First-principles data

| formula | symmetry | system | measured | theory | remark | result |
|---|---|---|---|---|---|---|
| trigonal S2Se4Ta2V | P3m1 | - | - | mBEEF | doubtful: the cells may be in different spin or electronic states, so their differences needn't come from the stated change | mean density of states in a window of roughly ±0.2 eV centred on E_F 0.575 states/eV per atom; spin polarisation near the Fermi level 11.12 % |
| orthorhombic Ge2Lu2Zn | Immm | - | - | BLYP | doubtful: it includes the strain energy of another functional's geometry | E_form -0.44 eV/atom |
| orthorhombic Al12Ta3W | Immm | +3% (001) biaxial strain | - | SevenNet-l3i5 (machine-learned potential) | - | strain-induced change in total energy 18.47 meV per atom; avg. in-plane stress (+ = tension) 6.145 GPa |
| orthorhombic B4RuU | Cmmm | +1% uniaxial strain parallel to [001] | - | r²SCAN+rVV10 | - | computed band gap E_g 0.00 eV |
| triclinic CdHg5S2Se4 | P1 | - | - | GGA-PBEsol | - | computed band gap E_g 0.00 eV |
| HfZr3Se8 | P-4m2 | - | - | r²SCAN | - | CBM effective mass 0.56 m_e |
| Cd2Zn4S5Te | P3 | -3% biaxial strain in the (0001) plane | - | r²SCAN | - | volume per atom 21.9 A^3/atom |
| trigonal Al3Mg3O14Si2Ta | P321 | - | - | GGA-PBEsol | without LO-TO splitting | ω_max(Γ) 986 cm^-1 |
| GaAl4P4As | R3m | - | - | HSE | - | volume per atom 20.9 A^3/atom |
| cubic As3Rh4SbZr4 | P-43m | -2.25% uniaxial strain parallel to [001] | - | HSE | - | volume per atom 18.8 A^3/atom |
| monoclinic Mg2O7Ta2 | C2/m | -1.5% strain along the [100] axis, no transverse cell relaxation | - | HSE | - | computed band gap E_g 5.38 eV |
| Ta2Sn3Te10 | P-3m1 | - | - | r²SCAN+rVV10 | - | mean density of states in a window of roughly ±0.4 eV centred on E_F 0.494 states/eV per atom |
| hexagonal HSY | P-6m2 | - | - | GGA-PBEsol | - | volume per atom 14.6 A^3/atom |
| monoclinic CrP4V3 | Pm | - | - | TM | - | mean density of states in a window of roughly ±0.2 eV centred on E_F 0.541 states/eV per atom |
| monoclinic NbO10Ta3 | Cm | -1.6% (001) biaxial strain | - | GGA-PBEsol | doubtful | reciprocal of the direction-averaged inverse hole effective mass 2.184 m_e |
| cubic Ba2BiO6Ta | Fm-3m | - | - | vdW-DF-cx | - | reciprocal of the direction-averaged inverse hole effective mass 0.359 m_e |
| Ag7Cu | Pmmm | - | - | LDA | doubtful: it includes the strain energy of another functional's geometry | E_form 0.08 eV/atom |
| rhombohedral AgCu5Ni | R3m | - | - | LDA | - | mean density of states in a window of roughly ±0.2 eV centred on E_F 0.442 states/eV per atom |
| CoMn | P3m1 | -1.2% biaxial strain in the (10-10) plane | - | LDA | - | mean density of states in a window of roughly ±0.2 eV centred on E_F 1.588 states/eV per atom; average v_F 2.210 10⁵ m/s; spin polarisation near the Fermi level -2.64 %; highest spin moment of any atom 0.673 μ_B |
| K4LiCuAsSb | Cm | - | - | HSE | - | computed minimum direct band gap 1.853 eV |
| rhombohedral CaCl6Li2Pb | R3 | +3% uniaxial strain parallel to [0001] | - | PBE0 | - | computed band gap E_g 6.06 eV |
| orthorhombic GaO6Y3 | Cmc2_1 | - | - | HSE | - | optical absorption threshold at 10 per micron 6.319 eV; reflectance R at λ = 589 nm 9.826 %; optical constant n at 589 nm 1.913; imaginary part of the refractive index at 589 nm 0.000; optical constant n at 193 nm 2.401; imaginary part of the refractive index at 193 nm 0.176 |
| tetragonal tristrontium aluminate | I4/mmm | +1.2% (100) biaxial strain | unstrained Sr3Al2O6 (Pa-3): band gap = 6.3 eV | HSE | - | computed minimum direct band gap 3.779 eV |
| trigonal thulium oxysulfide | P-3m1 | - | - | PBEsol+SOC | - | mean density of states in a window of roughly ±0.2 eV centred on E_F 2.686 states/eV per atom; highest spin moment of any atom 1.597 μ_B; maximum absolute m_orb over all atomic sites 2.616 μ_B |
| tetragonal AuTi2V | P4_2/mmc | - | - | GGA-PBEsol | - | incompressibility 171 GPa |
| tetragonal Pb4SSnTe4 | I4/mmm | -0.8% uniaxial strain parallel to [001] | - | HSE | - | computed minimum direct band gap 0.646 eV |
| trigonal Re3S3Se2Te | P3m1 | - | - | rev-vdW-DF2+SOC | - | mean density of states in a window of roughly ±0.2 eV centred on E_F 0.870 states/eV per atom; highest spin moment of any atom 0.075 μ_B; maximum absolute m_orb over all atomic sites 0.037 μ_B |
| orthorhombic GeO4Si | Cmmm | - | - | r²SCAN | - | θ_D^el 945.5 K |
| tetragonal AsCuGa2S2 | I-4m2 | - | - | PET-MAD-S 1.6 (machine-learned potential) | - | c44 47.54 GPa; Poisson's ratio (Voigt–Reuss–Hill average) 0.286; polycrystalline longitudinal elastic wave velocity v_l 5.030 km s⁻¹; shear sound speed (polycrystalline) 2.755 km s⁻¹; θ_D^el 336.3 K |
| cubic perovskite cesium manganese chloride | - | - | - | GGA-PBEsol | - | highest spin moment of any atom 4.310 μ_B; magnetocrystalline anisotropy energy (positive for an easy axis) 0.000 meV per atom; E_MCA/V (easy axis positive) 0.000 MJ/m³; element-resolved orbital moment for the most magnetic element 0.005 μ_B |
| LiNb13O33 | C2/m | +2.25% shear strain between [100] and [010] | - | PET-OMat-S+D3(BJ) (machine-learned potential) | doubtful: the cells may differ in a second way, such as a distortion that only some of them made, so their differences needn't come from the stated change | strain-induced change in total energy 0.296 meV per atom |
| trigonal CGe3Sn8 | P3m1 | +1.5% (0001) biaxial strain | - | AM05 | - | mean density of states in a window of roughly ±0.4 eV centred on E_F 0.163 states/eV per atom |